In experiments on PbSe (Fm-3m), the density is 8.1 g/cm³ (clausthalite, cubic, single crystal) and a = 6.127 Å (NaCl type, 300 K). According to PBE, B1 PbSe has a crystallographic density Dx of 7.913 g cm⁻³, a ⟨dNN⟩ of 3.108 Å, a unit cell dimension a of 6.216 Å and a ⟨d⟩ from the Se site to its 6 NNs of 3.108 Å.